Computed values

formula; case; functional; remark; result
gaseous CrBr; -; ωB97M-V//PBE0-D3(BJ); -; ground-state 2S+1 6
clean α-Al2O3(0001); etch step CF4(g) → CF2 (on 1 O) + 2 F (each on 1 Al) (CF4 breaking its C-F bond), simulation cell with a 1.37 nm² cross-section parallel to the surface; RPBE//r²SCAN+rVV10; not checked against measurements; "intrinsic activation energy (relative to the adsorbed reactant) 1.73 eV; transition-state energy relative to the separated reactants 1.86 eV; reverse reaction barrier 3.86 eV; overall activation barrier (maximum energy increase from any state to a subsequent one) 1.86 eV"